Computed values

Na2AsInTe4 [P2/m] by MACE-MPA-0 (machine-learned potential) → shear modulus (Hill average) 14.45 GPa, Young's modulus (Hill average) 36.84 GPa, Poisson's ratio (Hill average) 0.275, longitudinal speed of sound in a polycrystal 2.995 km/s, transverse speed of sound in a polycrystal 1.669 km/s, elastic Debye temperature 178.4 K
rhombohedral Ba₂NF [R-3m, #166], under 8 GPa pressure by GW (G₀W₀@PBE) → theoretical smallest direct gap 1.498 eV
rhombohedral RbTlTe [R3m, #160] by PET-OMAD-S (machine-learned potential) → formation energy -0.60 eV per atom
triclinic Hf₂Se₄BrCl₃ [P1, #1] by r²SCAN+D3(BJ) → mean electron effective mass 0.94 electron masses
orthorhombic Na₂GeBr₂Cl₂ [Cmmm, #65] by r²SCAN (remark: doubtful: the cell and its end members may not have kept one structure) → energy of mixing from Na2GeBr4 and Na2GeCl4 in the Cmmm structure -10.28 meV/atom
monoclinic Cu₂HgSnS₂TeSe [Cm, #8] by MACE-MPA-0 (machine-learned potential) → shear modulus (Hill average) 16.14 GPa, Young's modulus (Hill average) 43.61 GPa, highest zone-centre vibration of the computed cell 268.6 cm⁻¹, energy of mixing from Cu2HgSnS2Se2 and Cu2HgSnS2Te2 in the Fmm2 structure 2.922 meV/atom, Poisson's ratio (Hill average) 0.351, longitudinal speed of sound in a polycrystal 3.441 km/s
tetragonal Zn₂SnGeN₄ [I-4, #82], [001] axis strained uniaxially by +1% by PET-OMat-S+D3(BJ) (machine-learned potential) → mean lattice thermal conductivity at 300 K 41.55 W/(m K), lattice thermal conductivity across the c axis at 300 K 40.88 W/(m K), lattice thermal conductivity along the c axis at 300 K 42.87 W/(m K), mean lattice thermal conductivity at 300 K with a single isotope of each element 45.19 W/(m K)
tetragonal Ag₃Cu [P4/mmm, #123] by r²SCAN → volume 15.9 Å³ per atom